tetragonal MoNb<sub>5</sub> (space group P4/mmm), sheared by +1.8% between the [001] and [110] axes by r2SCAN → density of states within about 0.2 eV of the Fermi level 1.143 states/eV per atom, energy relative to the unstrained cell 0.164 meV/atom, shear stress 0.328 GPa